We ran rev-vdW-DF2 on *CH3CHCH → *CH3CCH + *H on Al3Ta(110) (Al-terminated) and found that its transition-state C–H bond length for the bond being broken is 1.60 angstrom, its TS imaginary mode frequency with a frozen slab (absolute value) is 748 cm⁻¹, its transition-state net Bader charge of the adsorbate is -2.00 e and its E_ZPE(TS) − E_ZPE(IS) is -0.17 eV.